Simulation summary

crystal	space group	theory	result
FeAl5	P-62m, no. 189	optB88-vdW	net spin moment 0.02 μB/atom
AgAuCu3In	P3m1, no. 156	GGA-PBEsol	density of states within about 0.2 eV of the Fermi energy 0.287 states/eV per atom